First-principles data

Ag adatom on Cu(111)
functional: transition-state theory on r2SCAN+rVV10
remark: this method missed its lab check on barriers; only a scale, as the barrier is under 3 kT
hopping rate per path in the easiest direction at 25 °C: 2.3e+11 s⁻¹
hopping rate per path in the easiest direction at 100 °C: 3.2e+11 s⁻¹
hopping rate per path in the easiest direction at 250 °C: 4.7e+11 s⁻¹
hopping rate per path in the easiest direction at 400 °C: 5.9e+11 s⁻¹

Co/Ru(0001) (single adatom, 1 ML H in fcc hollows)
functional: transition-state theory on rev-vdW-DF2 with r2SCAN+rVV10's prefactor
remark: the same calculation in r2SCAN+rVV10 missed its lab check on barriers
hopping rate per path in the easiest direction at 25 °C: 1.4e+06 s⁻¹
hopping rate per path in the easiest direction at 100 °C: 2.7e+07 s⁻¹
hopping rate per path in the easiest direction at 250 °C: 8.1e+08 s⁻¹
hopping rate per path in the easiest direction at 400 °C: 5.4e+09 s⁻¹

single Ir atom adsorbed on the W(110) surface at a biaxial tensile strain of 1.5%
functional: transition-state theory on PBEsol with r2SCAN+rVV10's prefactor
remark: not checked against measurements
hopping rate per path in the easiest direction at 25 °C: 0.00073 s⁻¹
hopping rate per path in the easiest direction at 100 °C: 0.79 s⁻¹
hopping rate per path in the easiest direction at 250 °C: 2200 s⁻¹
hopping rate per path in the easiest direction at 400 °C: 180000 s⁻¹

a single Ru adatom on one layer of pseudomorphic Ta on Mo(110)
functional: transition-state theory on r2SCAN+rVV10
remark: not checked against measurements; the added element's arrangement is assumed
hopping rate per path in the easiest direction at 25 °C: 2.1 s⁻¹
hopping rate per path in the easiest direction at 100 °C: 530 s⁻¹
hopping rate per path in the easiest direction at 250 °C: 290000 s⁻¹
hopping rate per path in the easiest direction at 400 °C: 9.6e+06 s⁻¹

a single Ge adatom on Ir(111)
functional: transition-state theory on RPBE with r2SCAN+rVV10's prefactor
remark: the same calculation in r2SCAN+rVV10 missed its lab check on barriers; only a scale, as the barrier is under 3 kT
hopping rate per path in the easiest direction at 400 °C: 1.4e+11 s⁻¹

isolated copper adatom on a two-layer pseudomorphic copper film on the (111) surface of rhodium
functional: transition-state theory on PBEsol
remark: not checked against measurements; the added element's arrangement is assumed; only a scale, as the barrier is under 3 kT
hopping rate per path in the easiest direction at 25 °C: 2.6e+11 s⁻¹
hopping rate per path in the easiest direction at 100 °C: 3.9e+11 s⁻¹
hopping rate per path in the easiest direction at 250 °C: 6.4e+11 s⁻¹
hopping rate per path in the easiest direction at 400 °C: 8.4e+11 s⁻¹

single ruthenium adatom on Co(0001) whose surface layer is a quarter Ni
functional: transition-state theory on r2SCAN+rVV10 with RPBE's prefactor
remark: not checked against measurements; the added element's arrangement is assumed
hopping rate per path in the easiest direction at 25 °C: 7.9e+09 s⁻¹
hopping rate per path in the easiest direction at 100 °C: 2.4e+10 s⁻¹
hopping rate per path in the easiest direction at 250 °C: 8.2e+10 s⁻¹

a single Mo adatom on Ta(110) with Sn in a quarter of its top layer
functional: transition-state theory on RPBE with r2SCAN+rVV10's prefactor
remark: not checked against measurements; the added element's arrangement is assumed
hopping rate per path in the easiest direction at 25 °C: 4.4e-14 s⁻¹
hopping rate per path in the easiest direction at 100 °C: 8.4e-09 s⁻¹
hopping rate per path in the easiest direction at 250 °C: 0.0090 s⁻¹
hopping rate per path in the easiest direction at 400 °C: 20 s⁻¹